According to r2SCAN+DMFT at 600 K with a fixed double counting, paramagnetic, Fe3Co2 (R-3m) (double counting: fixed, kelvin: 600) has a DMFT gap in the paramagnetic phase of 0.0 eV, a largest long-lived local moment along one axis in paramagnetic DMFT of 2.17 μB and a largest instantaneous local magnetic moment along one axis from DMFT of 2.54 μB.
At the r2SCAN+DMFT at 600 K with a fixed double counting, paramagnetic level, Mn₇Al₁₉ (No. 164) (double counting: fixed, bands: r2scan, kelvin: 600) shows a DMFT gap in the paramagnetic phase of 0.0 eV, a largest long-lived local moment along one axis in paramagnetic DMFT of 1.88 μB and a largest instantaneous local magnetic moment along one axis from DMFT of 2.55 μB.
At the r2SCAN+DMFT at 600 K with a fixed double counting, paramagnetic level, MnCoAl₂ (No. 139) (double counting: fixed, kelvin: 600) shows a DMFT gap in the paramagnetic phase of 0.0 eV and a largest instantaneous local magnetic moment along one axis from DMFT of 2.33 μB.
According to r2SCAN+DMFT at 600 K with a fixed double counting, paramagnetic, TaRu₇ (No. 187) has a DMFT gap in the paramagnetic phase of 0.0 eV, a mass enhancement m*/m from DFT+DMFT of 1.10, a DMFT Sommerfeld coefficient C_el/T per formula unit of 22.9 mJ/(mol K²), a largest instantaneous local magnetic moment along one axis from DMFT of 1.57 μB and a largest long-lived local moment along one axis in paramagnetic DMFT of 0.10 μB.
According to PBEsol+DMFT at 600 K with a fixed double counting, paramagnetic, orthorhombic MnAl₆ has a DMFT gap in the paramagnetic phase of 0.0 eV, a mass enhancement m*/m from DFT+DMFT of 1.25, a DMFT Sommerfeld coefficient C_el/T per formula unit of 5.8 mJ/(mol K²), a largest instantaneous local magnetic moment along one axis from DMFT of 1.92 μB and a largest long-lived local moment along one axis in paramagnetic DMFT of 0.28 μB. As measured, it has a band gap of 0 eV (metallic, no gap).
At the PBEsol+DMFT at 600 K with a fixed double counting, paramagnetic level, VPd₄Cu₃ (No. 229) (double counting: fixed, bands: pbesol, kelvin: 600) shows a DMFT gap in the paramagnetic phase of 0.0 eV, a largest long-lived local moment along one axis in paramagnetic DMFT of 2.20 μB and a largest instantaneous local magnetic moment along one axis from DMFT of 2.67 μB.
According to PBEsol+DMFT at 600 K with a fixed double counting, paramagnetic, Ti₄Cr₂AlSn (No. 122) has a DMFT gap in the paramagnetic phase of 0.0 eV, a mass enhancement m*/m from DFT+DMFT of 2.37, a DMFT Sommerfeld coefficient C_el/T per formula unit of 67.0 mJ/(mol K²), an instantaneous local moment from dynamical mean-field theory of 2.72 μB and a long-time local moment from DMFT of 1.68 μB.
According to PBEsol+DMFT at 600 K with a fixed double counting, paramagnetic, Ti₂Nb₈Te₃Se₁₃ (No. 156) (double counting: fixed, kelvin: 600) has a DMFT gap in the paramagnetic phase of 0.0 eV, a mass enhancement m*/m from DFT+DMFT of 2.00, a DMFT Sommerfeld coefficient C_el/T per formula unit of 41.6 mJ/(mol K²), a largest long-lived local moment along one axis in paramagnetic DMFT of 0.90 μB and a largest instantaneous local magnetic moment along one axis from DMFT of 1.72 μB.
At the PBEsol+DMFT at 600 K with a fixed double counting, paramagnetic level, Mn₂TiAl (No. 225) (double counting: fixed, bands: pbesol, kelvin: 600) shows a DMFT gap in the paramagnetic phase of 0.0 eV, a mass enhancement m*/m from DFT+DMFT of 3.52, a DMFT Sommerfeld coefficient C_el/T per formula unit of 61.9 mJ/(mol K²), a largest long-lived local moment along one axis in paramagnetic DMFT of 1.81 μB and a largest instantaneous local magnetic moment along one axis from DMFT of 2.60 μB.
At the r2SCAN+DMFT at 600 K with a fixed double counting, paramagnetic level, ScTi₃Mn₈ (No. 160) (double counting: fixed, bands: r2scan, kelvin: 600) shows a DMFT gap in the paramagnetic phase of 0.0 eV and a largest instantaneous local magnetic moment along one axis from DMFT of 2.28 μB.
At the PBEsol+DMFT at 600 K with a fixed double counting, paramagnetic level, Hf3TiC4 (Pm-3m) shows a DMFT gap in the paramagnetic phase of 0.0 eV, a mass enhancement m*/m from DFT+DMFT of 1.02, a DMFT Sommerfeld coefficient C_el/T per formula unit of 2.6 mJ/(mol K²), a largest instantaneous local magnetic moment along one axis from DMFT of 1.48 μB and a largest long-lived local moment along one axis in paramagnetic DMFT of 0.00 μB.
At the r2SCAN+DMFT at 600 K with a fixed double counting, paramagnetic level, Mg₇Sc₅Ti₆S₂₄ (No. 164) (double counting: fixed, bands: r2scan, kelvin: 600) shows a DMFT gap in the paramagnetic phase of 0.0 eV, a largest long-lived local moment along one axis in paramagnetic DMFT of 0.56 μB and a largest instantaneous local magnetic moment along one axis from DMFT of 1.47 μB.